* Si<sub>0.108</sub>B<sub>0.311</sub>C<sub>0.581</sub>:H glass (26 at.% H, 2.093 g/cc): r²SCAN+rVV10 (remark: a learned potential made the glass) average BEC of B 1.33 e, average BEC of C -1.11 e, average BEC of H -0.08 e, average BEC of Si 2.39 e
* Si<sub>0.5</sub>K<sub>0.3</sub>P<sub>0.12</sub>Na<sub>0.08</sub>O<sub>x</sub> glass: r²SCAN+rVV10 (remark: a learned potential made the glass) average BEC of K 1.17 e, average BEC of Na 1.08 e, average BEC of O -1.56 e, average BEC of P 3.13 e, average BEC of Si 3.00 e